When W2SO9 (Cmmm) (at 6 GPa) is calculated with BLYP, the DOS within ~0.4 eV of E<sub>F</sub> is 0.205 states/eV per atom.
We ran DFT (PBE) on Bi<sub>2</sub>Ag<sub>3</sub>PS<sub>6</sub> (P-3m1) (remark: doubtful) and found that its DOS within ~0.4 eV of E<sub>F</sub> is 0.090 states/eV per atom.
In experiments on FeCO3 (calcite type, R-3c), the ordered moment is 5 μB (for Fe, neutron diffraction). We ran DFT (PBEsol) on siderite (FeCO<sub>3</sub>) (R-3c) (ferromagnetic order) and found that its DOS within ~0.4 eV of E<sub>F</sub> is 0.673 states/eV per atom, its spin polarisation in the vicinity of the Fermi level is -100 % and its maximum local spin moment is 3.392 Bohr magnetons.
When Al<sub>4</sub>TaTi (Imma) is calculated with DFT (PBE), the DOS within ~0.4 eV of E<sub>F</sub> is 0.479 states/eV per atom.
When Nb<sub>4</sub>Ta<sub>3</sub>N<sub>7</sub> (I4mm) is calculated with TPSS, the DOS within ~0.4 eV of E<sub>F</sub> is 0.453 states/eV per atom.
When Mn2Fe3Ni7 (Fmmm) (-1% biaxial strain in the (001) plane) is calculated with DFT-LDA, the DOS within ~0.4 eV of E<sub>F</sub> is 1.250 states/eV per atom, the spin polarisation in the vicinity of the Fermi level is 0.14 % and the maximum local spin moment is 2.512 Bohr magnetons.
We ran rev-vdW-DF2 on B6N5P (Cm) (-1.5% biaxial strain in the (001) plane) (remark: doubtful: a label or description may not fit the structure that was computed) and found that its DOS within ~0.4 eV of E<sub>F</sub> is 0.122 states/eV per atom, its ΔE vs. the undeformed cell is 6.938 meV/atom and its average in-plane normal stress (+ tensile, − compressive) is -6.138 GPa.
We ran DFT (PBE) on C14 Fe<sub>2</sub>Nb (remark: doubtful) and found that its DOS within ~0.4 eV of E<sub>F</sub> is 1.266 states/eV per atom, its spin polarisation in the vicinity of the Fermi level is 2.01 % and its maximum local spin moment is 1.180 Bohr magnetons.